First-principles data

| Crystal | Symmetry | System | Functional | Remark | Result |
|---|---|---|---|---|---|
| OPrSbZn | #129 | (101) face, 3.7 Å thick layer | PBEsol+SOC | - | maximum atom-resolved spin moment 1.941 μB; maximum absolute local orbital moment 1.583 μB |
| Mo5Ta3 | #107 | neutral antisite Mo on the Ta sublattice (next to 10 Mo and 4 Ta), 32-atom supercell | HSE06 | - | density of electronic states g(E) within roughly 0.4 eV on either side of the Fermi level 0.417 states/eV per atom |
| Fe2IrPt3Rh3 | #8 | - | LDA | not the ground state; doubtful: it includes the strain energy of another functional's geometry | formation energy from the elements -0.04 eV per atom |
| CGeSi2 | #8 | neutral missing Si atom (site 3 of 8), 48-atom supercell | r2SCAN | - | density of electronic states g(E) within roughly 0.4 eV on either side of the Fermi level 0.159 states/eV per atom |
| CdNa2S4Sn | #82 | Sr-on-Na substitution (site 2 of 2), 1 out of 8 | r2SCAN0 | doubtful: the moment doesn't fit the electron count, so bands are partly filled on this k-mesh | calculated max. energy gap near EF 3.005 eV; calculated gap between the highest occupied and lowest unoccupied levels 0.000 eV; net spin magnetization integrated over the cell 0.750 μB; maximum atom-resolved spin moment 0.070 μB |
| 4Hb-tantalum diselenide | #194 | Cl-on-Se substitution (site 1 of 2), 1 out of 24 | BEEF-vdW | doubtful: it includes the strain energy of another functional's geometry | substitution energy E_sub -0.64 eV |
| Ag5Ge2O6 | P-31m | neutral Ag vacancy (10-fold site), 39-atom cell | r2SCAN+D3(BJ)-ATM | - | density of electronic states g(E) within roughly 0.4 eV on either side of the Fermi level 0.124 states/eV per atom |
| Ca2Pd3Ag | P63/mmc | neutral Pd vacancy, 36-atom cell | HSE06 | - | density of electronic states g(E) within roughly 0.4 eV on either side of the Fermi level 0.298 states/eV per atom |
| Ti3Al | P63/mmc | Ca substituting for Ti, 1 in 18 | r2SCAN | - | unit-cell parameter a 5.798 Å; length of lattice vector c 4.687 Å; average of the 12 shortest interatomic distances from the doping site 2.975 Å; ΔV/V (per-atom volumes) 3.099 % |
| SeSnTe | #12 | (100) face, 11.6 Å thick layer | HSE06 | doubtful: the cell's symmetry or starting geometry may have kept it from a lower structure | work function 4.90 eV |
| Heusler Co2MnGa | Fm-3m | Sb substituting for Mn, 1 in 8 | PBEsol+DMFT | - | largest screened d-shell local moment in the paramagnetic phase 3.403 μB; largest unscreened (instantaneous) d-shell local moment 3.590 μB |
| FeMnNi2 | #123 | - | PET-OMat-S (machine-learned potential) | - | mean atomic volume 11.2 Å^3/atom |